Simulation summary

Task: estimate the optB86b-vdW result for Au replacing Pd (next to 4 Hf and 8 Pd) in ScHfPd$_6$ (space group #123) (1 in 24) (remark: doubtful: the average over energy may be far from the value at the Fermi level itself, and can even change the other way).
Answer: D(E) averaged from about 0.4 eV below to about 0.4 eV above E$_F$ 0.226 states/eV per atom

Q: What does optB88-vdW give for ScPd4ZnIn2 (space group Immm)?
A: The D(E) averaged from about 0.4 eV below to about 0.4 eV above E$_F$ is 0.365 states/eV per atom.

Q: What does HSE06 give for CuNi$_5$Te$_8$ (space group #119)?
A: The D(E) averaged from about 0.4 eV below to about 0.4 eV above E$_F$ is 0.468 states/eV per atom.

Q: What does optB88-vdW give for a neutral C interstitial in Hf$_3$TaAl$_2$C$_2$ (space group #156) (32-atom cell)?
A: The D(E) averaged from about 0.4 eV below to about 0.4 eV above E$_F$ is 0.332 states/eV per atom.

Q: What does BEEF-vdW give for In$_3$S$_4$ (space group #2)?
A: The D(E) averaged from about 0.4 eV below to about 0.4 eV above E$_F$ is 0.215 states/eV per atom.

Task: estimate the r²SCAN result for CuIn$_2$ (space group #142).
Answer: D(E) averaged from about 0.4 eV below to about 0.4 eV above E$_F$ 0.283 states/eV per atom

Task: estimate the r²SCAN result for Au$_2$Sn$_2$Sb (space group #36).
Answer: D(E) averaged from about 0.4 eV below to about 0.4 eV above E$_F$ 0.380 states/eV per atom

Task: estimate the LDA result for a neutral Ti interstitial in Ti$_6$FeIn$_2$ (space group #189) (27-atom cell).
Answer: D(E) averaged from about 0.4 eV below to about 0.4 eV above E$_F$ 1.206 states/eV per atom